{"compound": "ScVO3", "space_group": "Pnma", "system": "-0.5% uniaxial strain along [010]", "method": "Hartree-Fock", "largest spin moment on one atom [μB]": 1.712}
{"compound": "Tm₂O₂Se", "space_group": "P3̄m1", "method": "PBEsol", "net magnetic moment [μB per atom]": 0.76}
{"compound": "PtPd₇", "space_group": "Cmmm", "system": "+3% uniaxial strain along [001], other dimensions held", "method": "PBEsol", "density of states within about 0.2 eV of the Fermi level [states/eV per atom]": 2.151, "energy relative to the unstrained cell [meV/atom]": 9.955, "uniaxial stress, positive in tension [GPa]": 7.117}
{"compound": "BaCu₄Se₃", "space_group": "Cmcm", "system": "+1.5% biaxial strain in the (100) plane", "method": "HSE06", "computed band gap [eV]": 0.64}
{"compound": "ScTa2In4", "space_group": "I4/mmm", "method": "HISS+SOC", "density of states within about 0.2 eV of the Fermi level [states/eV per atom]": 0.314}
{"compound": "ZnCd3Ta2Pd18", "space_group": "I4mm", "method": "PET-OMAD-S (machine-learned potential)", "formation energy [eV per atom]": -0.41}
{"compound": "Hf₅MoC₆", "space_group": "C2/m", "method": "PBEsol", "volume [Å³ per atom]": 11.8}
{"compound": "SrLaCu₂Al₁₂", "space_group": "I4/mmm", "system": "on the lattice of SrLaCu2Ga12", "method": "r2SCAN", "mean distance to the nearest neighbour [Å]": 2.619, "mean distance from the Al site to its 5 nearest neighbours [Å]": 2.565}
{"compound": "AgCu₂Bi₄", "space_group": "R3̄m", "method": "PBEsol", "lowest optical phonon at the zone centre (negative if imaginary) [cm⁻¹]": 48.81}
{"compound": "Sr₂LuBiO₆", "space_group": "C2/m", "system": "+1.6% biaxial strain in the (010) plane", "method": "HSE06", "longest distance from Lu to its first shell of neighbours [Å]": 2.250, "strain normal to the (010) plane [%]": -1.083}
{"compound": "TaVPd", "space_group": "P4mm", "method": "r2SCAN+rVV10", "density of states within about 0.2 eV of the Fermi level [states/eV per atom]": 0.875}
{"compound": "MgIrRuFeC", "space_group": "Pmmm", "method": "r2SCAN+rVV10", "remark": "not the ground state", "formation energy [eV per atom]": -0.03}
{"compound": "TaWO₅", "space_group": "C2/c", "method": "LDA", "density of states within about 0.4 eV of the Fermi level [states/eV per atom]": 0.372}
{"compound": "Ni₃Pt₅Si₄", "space_group": "C2", "method": "PBEsol", "formation energy [eV per atom]": -0.63}
{"compound": "NaCdF₃", "space_group": "R3c", "system": "+1% uniaxial strain along [11-20]", "method": "LDA", "computed band gap [eV]": 3.17}
{"compound": "InAlNAs", "space_group": "R3m", "method": "PBEsol", "volume [Å³ per atom]": 18.4}
{"compound": "PdNi₃GeSi₃", "space_group": "R3", "method": "HSE06", "remark": "doubtful: it includes the strain energy of another functional's geometry", "formation energy [eV per atom]": -0.34}
{"compound": "Pt₂Co₅Ni₃", "space_group": "P3m1", "system": "at 20 GPa", "method": "BEEF-vdW", "net magnetic moment [μB per atom]": 1.11}
{"compound": "ZnHfO₃", "space_group": "R3̄", "system": "at 6 GPa", "method": "WC", "computed band gap [eV]": 4.24}
{"compound": "LiP₃O₈", "space_group": "C2/m", "method": "r2SCAN", "mean distance from the Li site to its 2 nearest neighbours [Å]": 1.838}
{"compound": "BaYb₂NiO₅", "space_group": "Immm", "method": "HSE06", "remark": "4f moments left out", "largest spin moment on one atom [μB]": 1.700}
{"compound": "Mn₄Pt₂LiCu", "space_group": "C222", "method": "PBEsol", "formation energy [eV per atom]": -0.18}
{"compound": "BaSrCo₂O₆", "space_group": "P6̄m2", "method": "r2SCAN", "formation energy [eV per atom]": -2.06}
{"compound": "Ag2SiSeTe2", "space_group": "Cmc21", "system": "-0.8% biaxial strain in the (100) plane", "method": "HSE06", "computed band gap [eV]": 1.20}
{"compound": "Ga₅NAs₂Sb₂", "space_group": "R3m", "method": "LDA", "remark": "doubtful: it includes the strain energy of another functional's geometry", "formation energy [eV per atom]": -0.05}
{"compound": "MgZrNi", "space_group": "P-62m", "method": "LDA", "computed band gap [eV]": 0.00}
{"compound": "Rb2Sn2AsBi", "space_group": "P3m1", "system": "on the lattice of Rb2Sn2SbBi", "method": "SevenNet-l3i5 (machine-learned potential)", "elastic constant C44 [GPa]": 5.12, "Poisson's ratio (Hill average)": 0.255, "longitudinal speed of sound in a polycrystal [km/s]": 1.904, "transverse speed of sound in a polycrystal [km/s]": 1.093, "elastic Debye temperature [K]": 103.8}
{"compound": "TiNiAl₄", "space_group": "P2/c", "method": "MEAM (force field)", "remark": "doubtful: it relaxed to a cell whose proportions differ from the given one's by over 8%", "energy relative to the F222 order [meV/atom]": -114.1}
{"compound": "ZrCo₃", "space_group": "Pm3̄m", "system": "on the lattice of ZrIr3", "method": "r2SCAN", "net magnetic moment [μB per atom]": 0.72}
{"compound": "Li2CaMgF6", "space_group": "R3", "method": "HSE06", "computed band gap [eV]": 9.70}
{"compound": "Ti₃MoPd₂", "space_group": "P3̄m1", "method": "PBEsol", "density of states within about 0.4 eV of the Fermi level [states/eV per atom]": 0.993}
{"compound": "C7H5ClO2", "space_group": "P21", "method": "r2SCAN+rVV10", "formation energy [eV per atom]": -0.27}